First-principles data

compound, space group, theory, result
Al3Pu, R-3m, DFT (r2SCAN), net magnetic moment μ 0.00 Bohr magnetons per atom
Fe2Ba2As2N, C2/m, r²SCAN shifted to the HSE06 gap, theoretical offset of the absorption onset above the band gap 0.26 eV; direct absorption onset at α = 10 μm⁻¹ 1.75 eV; direct contribution to the absorption coefficient at 589 nm 31 per μm; ideal solar cell efficiency for a 0.5 μm thick absorber with direct absorption only 25.6 %
Fe2Pt, Pnma, DFT (r2SCAN), average volume per atom 13.4 Å3/atom
GaRhCaBa, R3m, r²SCAN+rVV10, "real part of the dielectric constant at a wavelength of 633 nm -5.5; optical dielectric constant (imaginary part, 633 nm) 11"
Zn3AuSc4, P4/mmm, DFT (r2SCAN), interband contribution to ε2 at 0.5 eV 39; interband contribution to ε2 at 0.75 eV 25; interband contribution to ε2 at 1 eV 15; interband contribution to ε2 at 1.25 eV 16; interband contribution to ε2 at 1.5 eV 18; interband contribution to ε2 at 2 eV 14
FeAgZn2, P4/mmm, DFT (r2SCAN), average volume per atom 14.1 Å3/atom
Ba2AsS3Cl, Pnma, r²SCAN+rVV10, 5p orbital population per Ba atom (occupied states) 6.0; Ba 5p-band center vs. VBM (occupied states) -12.14 eV; 4s orbital population per As atom (occupied states) 1.7; As 4s-band center vs. VBM (occupied states) -10.51 eV; 4p orbital population per As atom (occupied states) 2.9; 3p orbital population per S atom (occupied states) 4.9
NaMn2H2Si3BO11, P-1, r²SCAN+U, pressure coefficient of the band gap dE_g/dP 6.9 meV/GPa; theoretical ∂Eg/∂(ln V) -0.56 eV; theoretical dE_g^dir/d ln V -0.56 eV; logarithmic volume derivative of the magnetic moment 0.00; incompressibility K 81.2 GPa